At the PET-OMAD-S (machine-learned potential) level, LiMgBN2 [I-4m2] shows a Voigt–Reuss–Hill shear modulus of 21.10 GPa, a Young's modulus (Voigt–Reuss–Hill average) of 58.18 GPa, an elastic modulus C11 of 112.9 GPa, an elastic modulus C12 of 46.50 GPa, an elastic modulus C13 of 65.02 GPa and an elastic modulus C33 of 160.3 GPa.
At the HSE level, ramsdellite O2Ti shows a theoretical band gap of 4.13 eV. Measurements on O2Ti (phase not stated) find a band gap of 3.2 eV (pure).
According to optB88-vdW, La2NiP [Pnma] (remark: doubtful: it includes the strain energy of another functional's geometry) has a heat of formation of -0.94 eV/atom.
According to r²SCAN, trigonal Ca2O3Pb [P-3m1] (remark: without LO-TO splitting) has a highest phonon wavenumber at q = 0 (without LO–TO splitting) of 483 1/cm.
At the GGA-PBEsol level, monoclinic PdSi3Zr3 [C2/m] (biaxial ε_∥ = +4.5%, (001) plane) shows a V/N of 17.9 Å³ per atom.
At the GFN1-xTB (tight binding) level, rhombohedral GePb4Se3Te2 [R-3m] shows a lowest q = 0 optical phonon frequency ν_opt (minus sign if imaginary) of -197.7 1/cm.
At the r²SCAN level, cubic CaF6Tc [Fm-3m] shows a total energy with respect to the P312 structure of -9.00 meV/atom.
According to GGA-PBEsol, Ba2AgSbO6 [I4/m] (+2.4% uniaxial strain along [001], other dimensions held) has an E_strain of 2.967 meV/atom and a tension-positive uniaxial stress of 2.680 GPa.